DFT-r2SCAN predicts that RbZr4O2N3 (space group P63/mmc) has a Wulff shape elongation of 1, a flatness of the equilibrium crystal shape of 7.44, a Wulff area fraction of the main facet family of 79 %, a weighted surface energy of the Wulff shape of 0.48 J/m2, a 5 nm particle formation energy of -2.124 eV atom⁻¹ and a particle sphericity from the Wulff construction of 0.52. DFT-r2SCAN gives BaGdO2 (space group No. 166) (remark: with most of the surface rearranged) a Wulff shape elongation of 1.11, a flatness of the equilibrium crystal shape of 1, a Wulff area fraction of the main facet family of 50 %, a weighted surface energy of the Wulff shape of 0.56 J/m2, a 5 nm particle formation energy of -2.876 eV atom⁻¹ and a particle sphericity from the Wulff construction of 0.95. DFT-r2SCAN gives perovskite calcium iridate a Wulff shape elongation of 1.04, a flatness of the equilibrium crystal shape of 1.07, a Wulff area fraction of the main facet family of 29 %, a weighted surface energy of the Wulff shape of 1.43 J/m2, a 5 nm particle formation energy of -1.731 eV atom⁻¹ and a particle sphericity from the Wulff construction of 0.94. r²SCAN+U gives Co2Ga4O9 (space group No. 165) a Wulff shape elongation of 1, a flatness of the equilibrium crystal shape of 1.43, a Wulff area fraction of the main facet family of 35 %, a weighted surface energy of the Wulff shape of 1.60 J/m2, a 5 nm particle formation energy of -1.693 eV atom⁻¹ and a particle sphericity from the Wulff construction of 0.91. DFT-r2SCAN predicts that Na2Mg5Al18O32F2 (space group R3m) has a Wulff shape elongation of 1 and a Wulff area fraction of the main facet family of 69 %. DFT-r2SCAN gives Hf4Ti3In2PbB6N2 (space group No. 156) a Wulff shape elongation of 1, a flatness of the equilibrium crystal shape of 5.56, a Wulff area fraction of the main facet family of 73 %, a weighted surface energy of the Wulff shape of 0.82 J/m2, a 5 nm particle formation energy of -0.873 eV atom⁻¹ and a particle sphericity from the Wulff construction of 0.59. DFT-r2SCAN predicts that SrPbAl4O2(BO3)4 (space group No. 2) has a Wulff shape elongation of 2.47, a flatness of the equilibrium crystal shape of 1.59, a Wulff area fraction of the main facet family of 47 %, a weighted surface energy of the Wulff shape of 0.47 J/m2, a 5 nm particle formation energy of -2.780 eV atom⁻¹ and a particle sphericity from the Wulff construction of 0.75. DFT-r2SCAN gives Sc3BiAs (space group No. 129) a Wulff shape elongation of 1.26, a flatness of the equilibrium crystal shape of 1, a weighted surface energy of the Wulff shape of 0.76 J/m2 and a 5 nm particle formation energy of -0.846 eV atom⁻¹. DFT-r2SCAN gives rutile-type ruthenia a Wulff shape elongation of 1.19, a flatness of the equilibrium crystal shape of 1, a Wulff area fraction of the main facet family of 55 %, a weighted surface energy of the Wulff shape of 1.41 J/m2, a 5 nm particle formation energy of -1.069 eV atom⁻¹ and a particle sphericity from the Wulff construction of 0.89. DFT-r2SCAN predicts that Sc5O6 (space group No. 12) has a Wulff shape elongation of 1.05, a flatness of the equilibrium crystal shape of 1, a Wulff area fraction of the main facet family of 43 %, a weighted surface energy of the Wulff shape of 1.24 J/m2, a 5 nm particle formation energy of -3.308 eV atom⁻¹ and a particle sphericity from the Wulff construction of 0.91. DFT-r2SCAN gives dibismuth trisulfate (Bi2(SO4)3) (space group No. 15) a Wulff shape elongation of 1.16, a flatness of the equilibrium crystal shape of 1.26, a Wulff area fraction of the main facet family of 31 %, a weighted surface energy of the Wulff shape of 0.34 J/m2, a 5 nm particle formation energy of -1.428 eV atom⁻¹ and a particle sphericity from the Wulff construction of 0.90. DFT-r2SCAN gives Bi3AsO6 (space group No. 2) a Wulff shape elongation of 1.35, a flatness of the equilibrium crystal shape of 1.19, a Wulff area fraction of the main facet family of 20 %, a weighted surface energy of the Wulff shape of 0.34 J/m2, a 5 nm particle formation energy of -1.237 eV atom⁻¹ and a particle sphericity from the Wulff construction of 0.91. r²SCAN+rVV10 gives Hg4Cd30Te (space group No. 12) (remark: with most of the surface rearranged) a Wulff shape elongation of 1.05, a flatness of the equilibrium crystal shape of 1.31, a Wulff area fraction of the main facet family of 31 %, a weighted surface energy of the Wulff shape of 0.58 J/m2 and a 5 nm particle formation energy of 0.127 eV atom⁻¹. DFT-r2SCAN gives MnReO5 (space group P21/c) a Wulff shape elongation of 1.11, a flatness of the equilibrium crystal shape of 2.29, a Wulff area fraction of the main facet family of 56 %, a weighted surface energy of the Wulff shape of 0.36 J/m2, a 5 nm particle formation energy of -1.768 eV atom⁻¹ and a particle sphericity from the Wulff construction of 0.75. DFT-r2SCAN gives dysprosium oxide chloride (DyOCl) (space group No. 166) a Wulff shape elongation of 1, a Wulff area fraction of the main facet family of 92 % and a contribution of {001} to the surface area of the equilibrium crystal shape (ECS) of 92 %. DFT-r2SCAN predicts that Hf3Nb2Sb3 (space group No. 123) has a Wulff shape elongation of 1, a flatness of the equilibrium crystal shape of 1.76, a Wulff area fraction of the main facet family of 44 %, a weighted surface energy of the Wulff shape of 1.02 J/m2, a 5 nm particle formation energy of -0.254 eV atom⁻¹ and a particle sphericity from the Wulff construction of 0.85.